DFT results

Within DFT (PBEsol), Pb3Sn2S7 (I4/mmm, No. 139) is found to have a calculated energy band gap of 0.00 eV.
Within DFT (PBEsol), LaLuAl2O6 (P-3m1, No. 164) (at 6 GPa) is found to have a V/N of 12.0 Å3/atom.
Within DFT-LDA, NaBiTi2O6 (P4mm) (+1.5% biaxial strain in the (001) plane) is found to have a V/N of 11.8 Å3/atom.
orthorhombic tridymite (silica) (C222_1, No. 20) was studied in RPBE, where its calculated energy band gap equals 5.48 eV. Measurements on SiO2 (amorphous, fused silica) find a band gap of 9.0 eV (298 K).
Within HSE03, a sheet of CaH4CdO4 is found to have an ionization potential (IP) of 5.59 eV.
PdPtGeSi (Pm, No. 6) (+1.5% biaxial strain in the (001) plane) was studied in DFT (PBE), where its near-Fermi-level density of states (DOS, window half-width ≈ 0.2 eV) equals 0.258 states/eV per atom, its strain energy equals 4.258 meV per atom and its mean in-plane stress σ∥ (positive = tensile) equals 2.794 GPa.
Within DFT (PBE), SnPb2S3 (I4/mmm, No. 139) (+1.5% uniaxial strain along [001], other dimensions held) (remark: doubtful: the gap is so narrow that the bands may be crossed or inverted) is found to have a calculated energy band gap of 0.11 eV.
A nanosheet of TaMoSe4 was studied in DFT (PBE) (remark: without LO-TO splitting), where its highest Γ-point phonon frequency equals 303 cm-1.
Within MACE-MPA-0 (machine-learned potential), Zn4HfSiO8 (I-4, No. 82) is found to have a G_VRH of 27.61 GPa, a Young's modulus E in the Hill approximation of 76.01 GPa, a C11 of 119.9 GPa, a C12 of 94.05 GPa, a C13 of 90.42 GPa and a C33 of 134.4 GPa.
Within DFT (PBEsol), TaNbCN (P3m1, No. 156) (-3.6% biaxial strain in the (10-10) plane, other dimensions held) is found to have an average nearest-neighbor distance ⟨dNN⟩ of 1.972 angstrom, a minimum distance from N to its nearest neighbors of 1.975 angstrom and a distance from N to its farthest first-shell neighbor of 2.028 angstrom.
Within DFT (PBE), RhPtCu6 (P-6m2) is found to have a near-Fermi-level density of states (DOS, window half-width ≈ 0.2 eV) of 0.545 states/eV per atom.
Within GFN1-xTB (tight binding), ordered CoGe0.25Si0.75 (R3, No. 146) (+0.5% biaxial strain in the (0001) plane) is found to have a strain energy of 0.493 meV per atom and a mean in-plane stress σ∥ (positive = tensile) of 1.303 GPa.
Sn (Pm-3m) was studied in optB88-vdW (remark: doubtful), where its near-Fermi-level density of states (DOS, window half-width ≈ 0.2 eV) equals 0.644 states/eV per atom and its average vF equals 12.71 10⁵ m/s.
Within DFT (PBE), ReMoO6 (P4/mmm, No. 123) (at 2.5 GPa) is found to have a near-Fermi-level density of states (DOS, window half-width ≈ 0.2 eV) of 0.156 states/eV per atom.
CsCl-type AlIr was studied in CHGNet 0.3.0 (machine-learned potential), where its G_VRH equals 58.64 GPa, its Young's modulus E in the Hill approximation equals 161.8 GPa, its C11 equals 281.5 GPa, its C12 equals 194.7 GPa, its C44 equals 71.73 GPa and its ν (Hill average) equals 0.379.
Within r2SCAN meta-GGA, ScB3N4 (Cm) is found to have an electron band mass of 1.12 m₀.